DFT results

Task: estimate the DFT-r2SCAN result for the (10-10) surface of Sc3SiN2 (P63/mmc).
Answer: WF 2.85 eV

Q: What does DFT-r2SCAN give for a (10-12)-oriented surface of Mn2AlC (#194)?
A: The WF is 4.29 eV.

Task: estimate the DFT-r2SCAN result for a (112)-oriented surface of YMn2B6 (#71).
Answer: WF 4.65 eV

Task: estimate the DFT-r2SCAN result for the (112) surface of Zr2Ga (I4/mcm).
Answer: WF 3.53 eV

Q: What does DFT-r2SCAN give for a (102)-oriented surface of Ta4NiGa (#124) (no spin)?
A: The WF is 4.07 eV.

Q: What does DFT-r2SCAN give for a (221)-oriented surface of VCo (#221)?
A: The WF is 4.05 eV.

Q: What does DFT-r2SCAN give for a (212)-oriented surface of NiGaSn (#62) (no spin)?
A: The WF is 4.48 eV.

Q: What does DFT-r2SCAN give for the (11-21) surface of VGe2 (P6222)?
A: The WF is 4.34 eV.

Q: What does DFT-r2SCAN give for a (151)-oriented surface of Zr2ZnIn3 (#65)?
A: The WF is 4.06 eV.

Task: estimate the DFT-r2SCAN result for a (113)-oriented surface of MgFePt6 (#123).
Answer: WF 4.96 eV

Task: estimate the DFT-r2SCAN result for a (110)-oriented surface of CaPtSi3 (#107).
Answer: WF 4.18 eV

Task: estimate the DFT-r2SCAN result for a (311)-oriented surface of Fe2Pt (#227).
Answer: WF 4.47 eV

Task: estimate the DFT-r2SCAN result for a (001)-oriented surface of B19 MgCd.
Answer: WF 3.95 eV

Task: estimate the DFT-r2SCAN result for a (116)-oriented surface of Ir4CuGa3 (#139).
Answer: WF 4.91 eV

Task: estimate the DFT-r2SCAN result for the (001) surface of LaCo2Ge2 (I4/mmm).
Answer: WF 2.03 eV

Task: estimate the DFT-r2SCAN result for a (110)-oriented surface of Ni2RhP (#121) (no spin).
Answer: WF 4.99 eV

Q: What does DFT-r2SCAN give for a (13-41)-oriented surface of Ti6GeN (#166)?
A: The WF is 3.58 eV.

Q: What does DFT-r2SCAN give for a (210)-oriented surface of Sc2Au2Sn (#127)?
A: The WF is 4.32 eV.

Q: What does DFT-r2SCAN give for the (331) surface of Co2GaAl (Fm-3m)?
A: The WF is 4.68 eV.

Q: What does DFT-r2SCAN give for a (11-22)-oriented surface of YGa2 (#191)?
A: The WF is 4.02 eV.

Q: What does DFT-r2SCAN give for a (301)-oriented surface of HfVTc (#74)?
A: The WF is 3.73 eV.

Q: What does DFT-r2SCAN give for a (02-21)-oriented surface of La2PtGe3 (#164)?
A: The WF is 3.48 eV.

Task: estimate the DFT-r2SCAN result for a (101)-oriented surface of Ti5CuSb2 (#140).
Answer: WF 3.77 eV

Q: What does DFT-r2SCAN give for a (101)-oriented surface of Ta2Si (#140)?
A: The WF is 3.98 eV.

Task: estimate the DFT-r2SCAN result for a (110)-oriented surface of TaCo2B2 (#139) (no spin).
Answer: WF 4.33 eV

Q: What does DFT-r2SCAN give for a (201)-oriented surface of CrGe (#198)?
A: The WF is 4.48 eV.

Q: What does DFT-r2SCAN give for the (10-11) surface of Fe3C (P6322)?
A: The WF is 3.92 eV.

Q: What does DFT-r2SCAN give for a (110)-oriented surface of Co2AlSi (#225)?
A: The WF is 4.80 eV.

Task: estimate the DFT-r2SCAN result for the (210) surface of Fe5Co4 (I4/mmm).
Answer: WF 4.28 eV

Task: estimate the DFT-r2SCAN result for a (103)-oriented surface of Tc2FeAl3 (#47).
Answer: WF 4.47 eV

Task: estimate the r2SCAN+rVV10 result for the (001) surface of CsGa2 (P21/m).
Answer: WF 1.81 eV

Q: What does DFT-r2SCAN give for the (21-30) surface of TbPt3Zn2 (P63/mmc)?
A: The WF is 4.24 eV.